First-principles data

Compound & Case & Method & Remark & Shortest Sn–Cl bond [Å] & Largest bonded Sn–Cl distance [Å] & d(Sn–Ru_surf) [Å] & Vertical distance above the highest heavy atom of the adsorbate-free surface [Å] \\
\hline
clean RuAl(110) & Sn atom (bonded to 3 Cl, and to Ru of the surface) of intact adsorbed SnCl4, surface concentration Γ = 1.00 nm⁻² & r2SCAN+rVV10 & partly dissociated, with a bond stretched by over 18%; at best metastable, as a reacted form is lower & 2.32 & 2.78 & 2.54 & 2.4 \\